First-principles data

Si0.5Ge0.5(100)-(2×1), with one H on each dimer atom, then modified (added HF: 4.9 per nm²), recoil ejection of GeH2SiF3 from the surface, kick along the outward normal to the group GeH2SiF3 as a whole, which has 1 Ge-Si bond to the surface and whose Ge lies 1.66 Å below the highest atom, 1.22 nm² cell at 0 K | r²SCAN | length of its Ge-Si bond to the surface (before the kick): 2.38 Å | Ge-Si bond length within the group (before the kick): 2.35 Å | mean Ge-H bond length within the group (before the kick): 1.53 Å | mean F-Si bond length within the group (before the kick): 1.59 Å | total Bader charge of the group (before the kick): -0.18 e